According to r2SCAN+rVV10, Co/1T-HfS2 monolayer with one upper-face S monovacancy (one Co atom, no substrate) (at the top of the penetration barrier) has a height above the sheet's mid-plane of 0.33 Å, a Bader charge of Co of -0.42 e, a Hirshfeld moment of Co of 1.09 μB, a net spin moment of 1 μB, a shortest Co-Hf distance of 2.37 Å and a deformation energy of the sheet of 0.58 eV.

At the RPBE ΔSCF on r2SCAN+rVV10 geometries level, a surface Ni atom (bonded to 5 Si, and to Cl of the adsorbate; level with the adsorbate-free surface's top heavy atom) beside reacted SnCl4 (split into Cl2Sn (on Ni and Si) and 2 × Cl (on Si)) on clean NiSi(010) (Pnma setting, b the shortest axis) (adsorbed at a surface density of 0.89 × 10¹⁴ per cm²) (remark: its lab check passed, but had no case like this; the thin slab distorts; the surface is metastable, as it has a lower form; its calibration, in a metal, may not carry over; other products may be lower) shows a core-level Ni 2p3/2 binding energy (from the Fermi level, calibrated to one measured line) of 852.52 eV.

According to ωB97M-V/SMD//B3LYP-D4, the aqueous cleavage of the In-O bond of In(OH)2(H2O)-OSn(OH)3 (a cluster model of an oxide of In, Ga, Zn or Sn, such as IGZO or ITO) by HF with H3O⁺ (3 further explicit waters, etchant at 1 mol/L, its parts already together, a path on which the metal first binds the new group) (remark: this method missed its lab check; the metal has fewer neighbors than in many solids, so may react far more easily than its film; the metal may hold too few waters; ωB97M-V's barriers on metals are below measured ones; forms with a further bridge, which can be much lower, were left out) has a gas-phase electronic part of the Gibbs energy barrier at 25 °C of 81.6 kJ/mol, a continuum solvation part of the Gibbs energy barrier at 25 °C of -19.5 kJ/mol, a zero-point part of the Gibbs energy barrier at 25 °C of -7.5 kJ/mol, a thermal enthalpy part of the Gibbs energy barrier at 25 °C of -2.6 kJ/mol and an entropic (-TΔS) part of the Gibbs energy barrier at 25 °C of 4.9 kJ/mol.

At the PBE0-D3(BJ)//ωB97X-D3(BJ) level, the homogeneous gas reaction in which WCl6 and AlH3 swap ligands to yield WHCl5 and AlH2Cl (remark: not checked against measurements; part of the path wasn't followed, so the barrier may be higher) shows a transition-state enthalpy at 298 K (relative to the separated reactants, singlet path) of 8.2 kJ/mol.

According to RPBE, Cu (space group Fm-3m) (under a constant hydrostatic pressure of 4 GPa, in tension along [111], other stresses relaxed, stress and strain counted from the hydrostatic state) (remark: not checked against measurements; in r2SCAN an instability sets in before the peak) has an ideal tensile strength (first peak of the true stress) of 22.5 GPa and an engineering tensile strain at the peak stress of 25 %.

At the r²SCAN level, a Ga atom (neighbours O at 1.81, 1.84, 1.85 and 1.87 Å; nearest metal Ga at 2.76 Å; 4.87 Å from the defect) at an O vacancy (charge +1; the missing O was bonded to 2 Ga; nearest metals Ga at 1.9 Å, Ga at 2.9 Å, Ga at 3.1 Å, Ga at 3.4 Å and Ga at 3.5 Å) in Ga2O3 in the amorphous state (remark: a learned potential made the glass; this form is never the stable one in HSE06) shows a net s spin on the atom (in its PAW sphere) of 0.001 electrons, a net p spin on the atom (in its PAW sphere) of 0.001 electrons and a net d spin on the atom (in its PAW sphere) of 0.001 electrons.

According to ωB97M(2) with measured sublimation enthalpies, the reaction 2 Al(C2H5)3(g) + 1/2 [NiCl2]2(g) → Ni(s) + 2 Al(C2H5)2Cl(g) + C2H4(g) + C2H6(g) (remark: the same calculation in ωB97M-V missed its lab check) has a reaction enthalpy at 298 K of -2.67 eV.

At the r²SCAN level, an O atom (bonded to 1 In and 2 Ga; 2.78 Å from the defect) at an O vacancy holding one H (charge -1; as H on metal; the missing O was bonded to 2 In and 1 Ga; nearest metals Ga at 1.8 Å, In at 2.2 Å, In at 2.5 Å, Ga at 3.2 Å and In at 3.5 Å) in amorphous InGaZnO4 of low density (5.24 g/cm³) (remark: not checked against measurements; a learned potential made the glass; metals trap two of the electrons, and in HSE06 such forms are almost never as stable as charge +1; includes a lasting rearrangement of the glass; without the cell's charged background, about 0.2 eV higher per unit of positive charge; with the core hole its sign may differ) shows an initial-state O 1s binding-energy shift (relative to its element's mean in the defect-free film) of 0.22 eV and an initial-state O 1s binding-energy shift (relative to the same atom without the defect) of -0.18 eV.

According to r²SCAN, the (110) surface plane of Si (space group #227) (19.2 Å thick slab, stepped cleavage, 7.69 × 10.88 Å surface cell, Si atom 0.42 Å below the topmost atom on one of the two surfaces) has a Bader charge of -0.23 e and a shortest Si-Si distance of 2.29 Å.

At the r2SCAN on HSE06 geometries level, a vacancy of O in HfO2 (space group Pca21) (charge +1, spin 1/2, on the O site with 3 Hf at a mean 2.10 Å, about C1 symmetry, nucleus: O with 3 Hf at 2.05 to 2.14 Å, 3.24 Å from the atom with the most spin, mean of 2 alike) (remark: the electron may be partly the host's own; in a test radical the isotropic part was over 25% off the all-electron value) shows an isotropic ¹⁷O hyperfine coupling a of -14.4 MHz and an axial ¹⁷O hyperfine coupling b (A∥ = a + 2b) of -4.02 MHz.

According to r2SCAN-D4//ωB97X-D3(BJ), gaseous Ru(PhEt)(C4H6) (name: (butadiene)(ethylbenzene)ruthenium) (remark: not checked against measurements; the ion is at best metastable) has an adiabatic electron affinity of -0.41 eV and an anion vertical detachment energy of 0.32 eV.

At the harmonic transition-state theory on optB88-vdW//rev-vdW-DF2 level, the reaction Al(C2H5)2(Cp)* → Al(C2H5)(Cp)* + C2H5* on Al-terminated Al3Ti(110) (remark: the same calculation in rev-vdW-DF2 missed its lab check on barriers; the barrier may be far too high, as the path may not begin at the reactant's lowest pose; the saddle is mainly another motion than the bond's breaking) shows a log10 of the forward rate constant in s⁻¹ (200 °C) of 7.7, a log10 of the forward rate constant in s⁻¹ (300 °C) of 8.7, a log10 of the forward rate constant in s⁻¹ (400 °C) of 9.4, a log10 of the backward rate constant in s⁻¹ (300 °C, per site at unit coverages) of 5.1 and a log10 of the reaction probability per collision from the gas (300 °C) of -0.6.

According to PBEsol on HSE06 geometries, the (O_i + Al_Si) complex in beta-N4Si3 (charge +1, spin 1, about C1 symmetry, nucleus: N with 2 Si at 1.73 to 1.75 Å and 1 Al at 1.83 Å, 3.0 Å from the atom with the most spin) (remark: the sign means little, as η is near 1) has a quadrupole coupling eQVzz/h of ¹⁴N of 0.91 MHz.

According to HSE06, Cr_Ge in cristobalite-like GeSe2 (space group #122) (remark: this method missed its lab check on levels) has an emission width at 300 K (electron capture at charge 0) of 0.36 eV.

According to r2SCAN+rVV10, perovskite SrTiO3 with 1 Ca for Ti and 1 O vacancy in 8 formula units (lowest arrangement found, stress-free, space group P1, pseudocubic axes a ≤ b ≤ c) (remark: not checked against measurements) has a lattice constant a of 3.908 Å, a lattice constant b of 3.949 Å, a lattice constant c of 3.959 Å, a volume per formula unit of 61.09 Å³, a mean bond angle at the anions that join octahedra of 168.1 degrees and a largest deviation of a cell angle from 90° of 0.3 degrees.

At the ωB97M-V/SMD//B3LYP-D4 level, Sn–O bond cleavage in Sn(CH3)(OH)2-OSn(OH)2CH3 (tin-oxo photoresist cluster model) by HCl in aqueous solution (3 additional explicit water molecules, 1 M preassociated etchant, incoming ligand binds to the metal first) (remark: this method missed its lab check; the vibrations don't confirm a saddle; includes the metal's uptake of water; the metal may hold too few waters; forms with a further bridge, which can be much lower, were left out) shows a Gibbs energy of the second transition state relative to the separated reactants (Sn-O breaks, 25 °C) of -51.7 kJ/mol.